DFT results

Calculations on GaMoRu<sub>2</sub> in P4/mmm with r²SCAN yield an interband ε2 (3 eV) of 30 and an interband ε2 (5 eV) of 11.
With r²SCAN, we obtain for FeScB<sub>4</sub> in Pbam an interband ε2 (0.5 eV) of 47, an interband ε2 (0.75 eV) of 34, an interband ε2 (1 eV) of 20, an interband ε2 (1.25 eV) of 20, an interband ε2 (1.5 eV) of 19 and an interband ε2 (2 eV) of 17.
With r²SCAN, we obtain for GaInSr in C2/m an interband ε2 (3 eV) of 17 and an interband ε2 (5 eV) of 3.9.
With r²SCAN, we obtain for IrFe<sub>7</sub> in Im-3m an interband ε2 (0.5 eV) of 69, an interband ε2 (0.75 eV) of 40, an interband ε2 (1 eV) of 31, an interband ε2 (1.25 eV) of 30, an interband ε2 (1.5 eV) of 25 and an interband ε2 (2 eV) of 20.
With r²SCAN, we obtain for ordered In<sub>0.75</sub>Ga<sub>0.25</sub> in Imm2 an interband ε2 (3 eV) of 3.9 and an interband ε2 (5 eV) of 0.95.
With r²SCAN, we obtain for CaLaAu2 in Amm2 an interband ε2 (0.5 eV) of 69, an interband ε2 (0.75 eV) of 60, an interband ε2 (1 eV) of 38, an interband ε2 (1.25 eV) of 20, an interband ε2 (1.5 eV) of 14 and an interband ε2 (2 eV) of 7.8.
Calculations on La2Ni2Al in P4/mbm with r²SCAN yield an interband ε2 (0.5 eV) of 79, an interband ε2 (0.75 eV) of 59, an interband ε2 (1 eV) of 37, an interband ε2 (1.25 eV) of 29, an interband ε2 (1.5 eV) of 26 and an interband ε2 (2 eV) of 21.
Calculations on RuCoTiGe in F-43m with r²SCAN yield an interband ε2 (0.5 eV) of 31, an interband ε2 (0.75 eV) of 17, an interband ε2 (1 eV) of 5.8, an interband ε2 (1.25 eV) of 11, an interband ε2 (1.5 eV) of 18 and an interband ε2 (2 eV) of 11.
With r²SCAN, we obtain for GaAuZr<sub>4</sub>C<sub>2</sub> in P-6m2 an interband ε2 (0.5 eV) of 45, an interband ε2 (0.75 eV) of 44, an interband ε2 (1 eV) of 35, an interband ε2 (1.25 eV) of 21, an interband ε2 (1.5 eV) of 18 and an interband ε2 (2 eV) of 14.
With r²SCAN, we obtain for IrNiFe<sub>2</sub> in Pmmm an interband ε2 (3 eV) of 21 and an interband ε2 (5 eV) of 5.9.
With r²SCAN, we obtain for Pd<sub>6</sub>Sr<sub>3</sub>As<sub>4</sub>P<sub>2</sub> in Immm an interband ε2 (0.5 eV) of 42, an interband ε2 (0.75 eV) of 32, an interband ε2 (1 eV) of 23, an interband ε2 (1.25 eV) of 14, an interband ε2 (1.5 eV) of 12 and an interband ε2 (2 eV) of 12.
Calculations on ZnCaGe in P6<sub>3</sub>/mmc with r²SCAN yield an interband ε2 (3 eV) of 10 and an interband ε2 (5 eV) of 7.9.
With r²SCAN, we obtain for PbTl<sub>3</sub>Li<sub>4</sub> in I4/mmm an interband ε2 (0.5 eV) of 196, an interband ε2 (0.75 eV) of 90, an interband ε2 (1 eV) of 34, an interband ε2 (1.25 eV) of 17, an interband ε2 (1.5 eV) of 8.8 and an interband ε2 (2 eV) of 3.5.
With r²SCAN, we obtain for Zr<sub>6</sub>PdN<sub>4</sub> in Cmcm an interband ε2 (3 eV) of 8.2 and an interband ε2 (5 eV) of 7.6.
Calculations on IrNiW<sub>2</sub> in Pmmm with r²SCAN yield an interband ε2 (0.5 eV) of 85, an interband ε2 (0.75 eV) of 55, an interband ε2 (1 eV) of 38, an interband ε2 (1.25 eV) of 42, an interband ε2 (1.5 eV) of 37 and an interband ε2 (2 eV) of 34.
Calculations on AgPd<sub>2</sub>Sr<sub>2</sub> in Immm with r²SCAN yield an interband ε2 (0.5 eV) of 19, an interband ε2 (0.75 eV) of 25, an interband ε2 (1 eV) of 26, an interband ε2 (1.25 eV) of 14, an interband ε2 (1.5 eV) of 13 and an interband ε2 (2 eV) of 9.5.